Computed values

According to DD-r2SCAN, Cl on C's site in 3C-SiC (F-43m) (in its lowest form at each charge) (remark: not checked against measurements) has a relaxation volume (charge +2, Fermi level at the valence band top) of 10.6 Å³, a relaxation volume (charge +2, Fermi level at the conduction band bottom) of 10.0 Å³, a slope of the formation energy with tensile biaxial strain in the (001) plane (charge +2, Fermi level at the valence band top) of -209 meV/% and a slope of the formation energy with tensile strain under uniaxial stress along [110] (charge +2, Fermi level at the valence band top) of -111 meV/%.

According to DD-r2SCAN, Hf-site Fe (FeHf) in m-hafnium(IV) oxide (in its lowest form at each charge) (remark: the spin is unsure; not checked against measurements) has a relaxation volume (charge 0) of -2.7 Å³.

According to HSE06, Au on Si's site in diamond cubic Si (Fd-3m) (in its lowest form at each charge) (remark: the spin is unsure) has a relaxation volume (charge +1, Fermi level at the valence band top) of 2.5 Å³, a relaxation volume (charge +1, Fermi level at the conduction band bottom) of -0.3 Å³, a slope of the formation energy with tensile biaxial strain in the (001) plane (charge +1, Fermi level at the valence band top, minimum over orientations) of -103 meV/%, a slope of the formation energy with tensile biaxial strain in the (001) plane (charge +1, Fermi level at the valence band top, maximum over orientations) of 149 meV/%, a slope of the formation energy with tensile strain under uniaxial stress along [110] (charge +1, Fermi level at the valence band top, minimum over orientations) of -48 meV/% and a slope of the formation energy with tensile strain under uniaxial stress along [110] (charge +1, Fermi level at the valence band top, maximum over orientations) of 70 meV/%.

At the HSE06 level, interstitial Cu in α-quartz SiO2 (P3221) (in its lowest form at each charge) (remark: not checked against measurements) shows a relaxation volume (charge +1, Fermi level at the valence band top) of 9.9 Å³, a relaxation volume (charge +1, Fermi level at the conduction band bottom) of 26.7 Å³, a slope of the formation energy with tensile biaxial strain in the (001) plane (charge +1, Fermi level at the valence band top) of -45 meV/%, a slope of the formation energy with tensile strain under uniaxial stress along [100] (charge +1, Fermi level at the valence band top, minimum over orientations) of -29 meV/% and a slope of the formation energy with tensile strain under uniaxial stress along [100] (charge +1, Fermi level at the valence band top, maximum over orientations) of -7 meV/%.